Simulation summary

AgAu5Cu (Imm2) by HSE06 → ΔH_f -0.03 eV per atom
Ag2Cu4Pt (Imm2) by r²SCAN → ΔH_f 0.03 eV per atom
BaSrCaFeO6 (P4/nmm) by r²SCAN → ΔH_f -2.38 eV per atom
AlMo3PtTiW2 (Pm) by GGA-PBEsol → ΔH_f -0.20 eV per atom
BaO8P2Si (C2/m) by GGA-PBEsol → ΔH_f -2.73 eV per atom
Pb3STe3Zn (R3m) by PET-OMat-S (machine-learned potential) → ΔH_f -0.32 eV per atom
CrMoPt6 (P-6m2) by GGA-PBEsol (remark: doubtful: two programs disagree under PBEsol) → ΔH_f -0.22 eV per atom
Ti4Te3SeH4I4 (R3m) by rVV10 → ΔH_f -0.69 eV per atom
LiLa2AgO2S2 (P-4m2) by r²SCAN → ΔH_f -2.52 eV per atom
ZrVMoN3 (I4mm) by r²SCAN (remark: doubtful: a missing or small moment may come from starting with too little spin, or none) → ΔH_f -1.08 eV per atom
CoFe2Rh6Ti3 (C2/m) by GGA-PBEsol → ΔH_f -0.49 eV per atom
UPtP2 (P4/nmm) by r²SCAN (remark: doubtful) → ΔH_f -0.85 eV per atom
Co3Pt3Cu (Cm) by MACE-MPA-0 (machine-learned potential) → ΔH_f -0.04 eV per atom
AuTiTl2 (P4/mmm) by LDA → ΔH_f 0.00 eV per atom
Te2Zr3 (I4/mmm) by MS-PBEl (remark: doubtful: it includes the strain energy of another functional's geometry) → ΔH_f -0.77 eV per atom
AgBGeO4 (I-4) by PBEsol+D3(BJ) → ΔH_f -1.57 eV per atom
BiGaIn6 (P4/mmm) by MACE-MPA-0 (machine-learned potential) → ΔH_f 0.02 eV per atom
CoRh4Ti5 (P4/mmm) by rMS-RPBEl (remark: doubtful: it includes the strain energy of another functional's geometry) → ΔH_f -0.72 eV per atom
Ag2Cl6Hf (R-3) by r²SCAN+D3(BJ) → ΔH_f -1.49 eV per atom
cadmium tellurate (Pmn21) by MACE-MPA-0 (machine-learned potential) → ΔH_f -1.07 eV per atom
AgAuGa2Se8 (P-1) by HSE06 (remark: doubtful: it includes the strain energy of another functional's geometry) → ΔH_f -0.14 eV per atom
ReSTe (P-6m2) by r²SCAN+rVV10 → ΔH_f -0.06 eV per atom
Al4Co2CuNi (Pmm2) by GGA-PBEsol → ΔH_f -0.53 eV per atom
PtTi7 (Fm-3m) by rMS-RPBEl → ΔH_f -0.18 eV per atom
Te4TiW (Cmm2) by rMS-RPBEl (remark: doubtful: it includes the strain energy of another functional's geometry) → ΔH_f -0.29 eV per atom
Al3As2GaPSb (Imm2), Imm2 ordered phase, 100% dissimilar pairs by GGA-PBEsol → ΔH_f -0.33 eV per atom
Ag2HgS2Se2Si (C2) by r²SCAN → ΔH_f -0.37 eV per atom
Pt3Se4Te2 (Cm) by rMS-RPBEl (remark: doubtful: it includes the strain energy of another functional's geometry) → ΔH_f -0.33 eV per atom
Al3As5In3Sb (P3m1) by MS-B86bl → ΔH_f -0.30 eV per atom
CoPtAs (F-43m) by MS-B86bl → ΔH_f -0.15 eV per atom
Ca4O5Zn (I4) by HSE06 → ΔH_f -2.68 eV per atom
Sn5CdSe6 (C2/m) by r²SCAN → ΔH_f -0.44 eV per atom